First-principles data

Compound, Functional, Remark, Result
Cmcm ZrGe2(010)/Cc Cu2GeSe3(010), r2SCAN+rVV10 with HSE06 band edges, this method failed a lab check: a barrier's change between two metals on one substrate, Schottky barrier to the conduction band -0.02 eV; Schottky barrier to the valence band 0.51 eV
Bi3Ta on amorphous Al2O3, r2SCAN with HSE06 band edges, a learned potential made the glass; doubtful, Schottky barrier to the valence band 3.871 eV
P63/mmc Pm(0001) on Imma Ca3GeO(121), r2SCAN+rVV10 with HSE06 band edges, this method failed a lab check: a barrier's change between two metals on one substrate; 4f levels left out, Schottky barrier to the conduction band 0.44 eV; Schottky barrier to the valence band 0.17 eV
"Ga0.75In0.25N/Ga0.3125Al0.6875N heterostructure, strained to GaN (0001)", HSE06 + SOC, this method failed a lab check: barrier for holes, VBO (Ga0.75In0.25N relative to Ga0.3125Al0.6875N) 0.671 eV
Ru(0001) deposited on rhombohedral perovskite-type LaAlO3(10−10), r2SCAN+rVV10, -, equilibrium interfacial distance d0 2.17 Å
Pnma SrZrO3(001) (distorted by relaxation)/Im-3m Nb(110), r2SCAN+rVV10, it rests on a soft mode; this method missed its lab check, static dielectric constant ε⊥ of the film perpendicular to its plane 30.5
"crystalline ReTa gate electrode on a-Al2O3, interfacial oxygen 7 nm⁻²", r²SCAN, a learned potential made the glass, work function of the separated electrode 5.422 eV; unrelaxed work of separation 2.590 J/m^2
AuIn2/GaAs(001) metal-semiconductor junction, r2SCAN with HSE06 band edges, this method failed its lab check, Schottky barrier to the conduction band 0.85 eV; Schottky barrier to the valence band 0.37 eV
Fm-3m Rh(111) on Pmmn Cu3Ge(100), r2SCAN+rVV10, -, work of interfacial separation 4.12 J/m^2; minimum interfacial distance 2.53 Å; Φ(Rh) − Φ(Cu3Ge) 0.39 eV
P4/nmm PrOBr(001)/P2_12_12_1 BaSiO3(001), r2SCAN+rVV10, -, work of interfacial separation 0.23 J/m^2; minimum interfacial distance 3.19 Å; interfacial dipole shift 0.16 eV
I4/mcm Ta2B(211)/I-4 Ni3P(100), r2SCAN+rVV10, -, work of interfacial separation 5.02 J/m^2; minimum interfacial distance 1.92 Å; Φ(Ta2B) − Φ(Ni3P) -0.11 eV
R-3c GaF3(10-14) on an Amm2 BaTiO3(010) substrate, r2SCAN+rVV10 with HSE06 band edges, -, VBO (GaF3 relative to BaTiO3) -3.62 eV; CBO (GaF3 relative to BaTiO3) 0.62 eV
I4/mmm In(101) on I41/a NbO2(100), r2SCAN+rVV10 with HSE06 band edges, this method failed a lab check: a barrier's change between two metals on one substrate, Schottky barrier to the conduction band 0.41 eV; Schottky barrier to the valence band 1.11 eV
Pm-3m ScPd3(111) on R-3 CaPtF6(01-12), r2SCAN+rVV10 with HSE06 band edges, this method failed a lab check: a barrier's change between two metals on one substrate, Schottky barrier to the conduction band 1.52 eV; Schottky barrier to the valence band 3.12 eV
Ru(0001) deposited on olivine-type Mg2SiO4(100), r2SCAN+rVV10 with HSE06 band edges, -, Schottky barrier to the conduction band 3.54 eV
Pm-3m ScPt(110)/Pa-3 MgSe2(110), r2SCAN+rVV10, this method failed a lab check: work of separation, work of interfacial separation 2.20 J/m^2
R-3m NaErS2(10-14) on a Cmcm AgCuS(010) substrate, r2SCAN+rVV10 with HSE06 band edges, 4f levels left out, VBO (NaErS2 relative to AgCuS) 0.17 eV; CBO (NaErS2 relative to AgCuS) 2.17 eV
amorphous La0.9Sc0.1O1.5 on GaN, r2SCAN with hybrid band edges, a learned potential made the glass, "valence band offset (VBO, barrier for holes) 0.305 eV"
"Al0.0625Ga0.9375As0.5P0.0625Sb0.4375/MgSe0.9375S0.0625 heterostructure, strained to InP (110)", HSE06 + SOC, this method failed a lab check: barrier for electrons, CBO (MgSe0.9375S0.0625 relative to Al0.0625Ga0.9375As0.5P0.0625Sb0.4375) 0.437 eV
Ti2N/Ga2AsSb(110) metal-semiconductor junction, r2SCAN with HSE06 band edges, this method failed its lab check, Schottky barrier to the conduction band 0.02 eV; Schottky barrier to the valence band 0.39 eV
Fm-3m Co2FeSi(110)/Fddd Sc2Te3(001), r2SCAN+rVV10 with HSE06 band edges, this method failed a lab check: a barrier's change between two metals on one substrate, Schottky barrier to the conduction band 0.12 eV; Schottky barrier to the valence band 0.21 eV
Fm-3m Pt(110)/Im-3m W(110), r2SCAN+rVV10, -, work of interfacial separation 5.53 J/m^2; minimum interfacial distance 2.56 Å; Φ(Pt) − Φ(W) 0.51 eV
P4/nmm ThOSe(001) on a R3m ZrCl2(0001) substrate, r2SCAN+rVV10 with HSE06 band edges, -, VBO (ThOSe relative to ZrCl2) -1.32 eV; CBO (ThOSe relative to ZrCl2) -1.38 eV
Ag(001) deposited on Ti-terminated Mn5Si3-type Ti5Si3(0001), r2SCAN+rVV10, -, work of separation (WoS) 2.63 J/m^2; interfacial work of adhesion (bounded above by 2γ of the metal) 2.59 J/m^2; contact angle (CA) 0 deg; equilibrium interfacial distance d0 1.22 Å
Cr(110) deposited on tugarinovite-type MoO2(100), r2SCAN+rVV10, -, work of separation (WoS) 2.77 J/m^2; interfacial work of adhesion (bounded above by 2γ of the metal) 2.77 J/m^2; contact angle (CA) 97 deg; equilibrium interfacial distance d0 1.57 Å
1L phosphorene/TaSe2, r2SCAN+rVV10, -, unrelaxed work of separation W_sep 0.307 J/m^2; monolayer–substrate separation 3.415 Å; contact work function 5.596 eV; E_vac(with sheet) − E_vac(without sheet) -0.357 eV
La3Nb gate electrode on a-SiO2, r2SCAN with HSE06 band edges, a learned potential made the glass; doubtful, Schottky barrier to the valence band 6.144 eV
TcTi gate electrode on a-Al2O3, r²SCAN, a learned potential made the glass; this method failed a lab check: effective work function on HfO₂, eWF 4.011 eV
P4/nmm LaOF(001)/Fm-3m CrN(100), r2SCAN+rVV10, -, work of interfacial separation 1.16 J/m^2; minimum interfacial distance 1.99 Å; interfacial dipole shift 0.18 eV
Cr(110) on WC-ended W2C(110) (ζ-Fe2N structure), r2SCAN+rVV10, -, work of separation (WoS) 4.35 J/m^2; interfacial work of adhesion (bounded above by 2γ of the metal) 4.35 J/m^2; equilibrium interfacial distance d0 1.47 Å
a-Sc0.8Pr0.2O1.5 on top of GaN, r2SCAN with hybrid band edges, a learned potential made the glass; 4f levels left out, "valence band offset (VBO, barrier for holes) 0.895 eV"
Al3Sc(111) on HfSiO4(101) (zircon structure), r2SCAN+rVV10, -, equilibrium interfacial distance d0 2.12 Å